V_O–H complex near the o-HfO₂(100)/a-SiO₂ interface, 0.7 Å into the orthorhombic HfO2 from interface 1 by TASK (remark: one site in one model; a metastable level in HSE06; the passivant doesn't stay bonded at the defect; its depth differs with its charge; the same calculation in HSE06 missed its lab check) -> trap level Et(+2/+1) referenced to EV of orthorhombic HfO₂ 0.92 eV
SiH3SiH2 adsorbed on Si-terminated tetragonal MoSi2(112) precovered with 6.5 Br per nm², 1.24 nm² cell by RPBE//rev-vdW-DF2 (remark: the same calculation in rev-vdW-DF2 missed its lab check on clean surfaces; the surface itself rearranges; the layer rearranges into a higher form than its reference, and a lower one may exist; the layer has a lower arrangement that the search missed) -> E_form using SiH₄ gas and H₂ gas as references 1.10 eV, adsorption energy penalty vs. the clean surface (positive = weaker binding) 1.47 eV
bare bixbyite Y2O3(111), C atom (in C5H7O2; bonded to 3 H and C; one of 2 alike) of reacted acetylacetone (enol) (split into C5H7O2 (on Y) and H (on O)), coverage 0.52 per nm² by r²SCAN on r²SCAN+rVV10 geometries (remark: other products may be lower) -> ground-state q_Bader(C) -0.05 e, QTAIM charge of C in the presence of the core hole, including the hole's charge -1.13 e, increase in the adsorbate's Bader electron population with the core hole (an overestimate of the charge transfer) 0.13
clean GaAs(111)B-2×2, reaction PH2C(CH3)3(g) → PHC(CH3)3* + H* (dissociative adsorption) at two atoms of one trimer (bare As and bare As), 1.66 nm² cell by RPBE//r²SCAN+rVV10 (remark: not checked against measurements) -> adsorption energy before reaction (negative if bound) 0.28 eV, overall reaction energy, from the separated reactants to the product 0.99 eV
initially bare Rh(111), after adsorbing 8.0 Cl per nm², 0.75 nm² cell by r²SCAN+rVV10 (remark: r2SCAN+rVV10's magnetism here may be an artefact; this method missed its lab check on level shifts) -> work function Φ 5.93 eV, Δφ vs. the unmodified surface 0.69 eV
a-SiO₂ (normal density, bond-switching model), reaction Si-O + HCl → Si-Cl + H-O of one molecule with one Si-O bond, at one 1.62 Å bond picked as typical, with the attacked Si bonded to 4 O, and the leaving O to 2 Si at an angle of 127° to the bond by r²SCAN on r²SCAN+rVV10 geometries (remark: the same calculation in r2SCAN+rVV10 missed its lab check on reaction energies; the glass is a bond-switching model) -> product-state energy with the free molecule plus empty glass as the zero of energy (negative = more stable) 1.35 eV
hydroxylated ZnO (wurtzite) (0001), 5.6 bridging OH/nm^2, reaction OH* + HCOOH → O2CH* + H2O (surface group's replacement), 1.08 nm² cell by r²SCAN+rVV10 (remark: not checked against measurements; the polar slab has an unscreened field) -> reaction energy ΔE, separated reactants → separated products, at the most favorable site found -1.05 eV
indium gallium oxide (amorphous, 2 In per 1 Ga), In atom (bonded to 6 O; to 5 O without the defect; 2.61 Å from the defect) at an O vacancy holding two H (charge +2; as one H on metal and a hydroxyl; the missing O was bonded to 2 In and 2 Ga; nearest metals Ga at 1.8 Å, Ga at 1.9 Å, In at 2.7 Å, In at 3.2 Å and Ga at 3.5 Å) by HSE06 on r²SCAN geometries (remark: such values missed their lab check, which had only other elements; a learned potential made the glass; includes a lasting rearrangement of the glass) -> ¹¹⁵In NQCC (C_Q) 197 MHz
Ga₂O₃ in the amorphous phase, O atom (of those within 4 Å) whose 1s level changes most at an O vacancy (charge +2) by LAK ΔSCF on r²SCAN geometries (remark: not checked against measurements; a learned potential made the glass; without the cell's charged background, about 0.2 eV higher per unit of positive charge; some sites aren't minima in HSE06; some sites include a lasting rearrangement of the glass) -> avg. ΔBE(O 1s) (39 sites, vs. mean O BE of the defect-free film) 0.35 eV, O 1s core-level shift (CLS) from the mean O 1s BE of the defect-free film, minimum across 39 sites -1.13 eV, O 1s chemical shift with respect to the average O 1s binding energy in the defect-free film, highest of 39 sites 1.15 eV, mean O 1s core-level binding-energy shift over the 34 sites bonded to 3 Ga (relative to the O mean in the defect-free film) 0.43 eV, mean O 1s core-level binding-energy shift over the 3 sites bonded to 4 Ga (relative to the O mean in the defect-free film) 0.35 eV
β-Si₃N₄(101̄0) surface, modified from bare by replacing 2 N with 3 O (3.0 nm⁻²), recoil ejection of SiO from the surface, kick along the outward normal to the group SiO as a whole with ligands that it shared with its neighbours, which has 1 Si-N, 2 Si-O and 1 O-Si bonds to the surface and whose Si lies 1.04 Å below the highest atom, 1.32 nm² cell at 0 K by HSE06 on r²SCAN geometries (remark: not checked against measurements) -> energy cost of removing a neutral SiO group with both fragment and surface held rigid 15.62 eV
NbC (space group Fm-3m), Mn on C's site by PBEsol on r²SCAN geometries (remark: not checked against measurements; the ideal crystal is unstable in this method) -> solution energy of Mn relative to bulk Mn and diamond 4.29 eV
the reaction SiH2F* → SiH2* + F* on Co/Si-terminated CoSi2(110) by rev-vdW-DF2 (remark: not checked against measurements) -> reaction energy for separately adsorbed reactants and products 0.22 eV